Calculations on BiHgSb (C2/m) with DFT (PBEsol) yield a mean atomic volume of 29.5 Å^3/atom. With MACE-MPA-0 (machine-learned potential), we obtain for WMoBa2O6 (Fm-3m) an isotropic aggregate V_P of 5.287 km/s, an isotropic aggregate V_S of 2.602 km/s and a Θ_D (elastic) of 356.8 K.